hexagonal Zr5Sn3Sb (zirconium tin antimonide) in P63/mcm by r2SCAN -> formation enthalpy -0.69 eV atom⁻¹
RbAuI2 in P2/m by HSE06 -> formation enthalpy -0.89 eV atom⁻¹
tetragonal Sr2FeO3Br in P4/nmm by r²SCAN+U+rVV10 -> formation enthalpy -2.58 eV atom⁻¹
Cu3NbTe2Se2 in Cmm2 by r2SCAN -> atomic volume 24.6 A^3/atom